{"compound": "HfO2 in the orthorhombic Pbcn structure with 12.5% Ti substitution on the cation sublattice", "system": "clamped to the polar phase's (001) plane at -2% biaxial strain, in its own lowest orientation, one quasi-random Hf28Ti4O64 cell", "method": "r2SCAN+rVV10", "effective coordination number of Ti": 5.6, "mean bond length of Ti [Å]": 1.962, "effective coordination number of Hf": 5.8, "mean bond length of Hf [Å]": 2.074, "effective coordination number of O": 2.9, "mean bond length of O [Å]": 2.057}
{"compound": "zinc blende ZnO with Ti on 4.17% of the cation sites and compensating vacancies on 4.17% of the cation sites", "system": "stress-free, one quasi-random Zn44Ti2O48 cell", "method": "r2SCAN+rVV10", "effective coordination number of Ti": 3.8, "mean bond length of Ti [Å]": 1.821, "effective coordination number of Zn": 4.0, "mean bond length of Zn [Å]": 1.963, "effective coordination number of O": 3.8, "mean bond length of O [Å]": 1.953}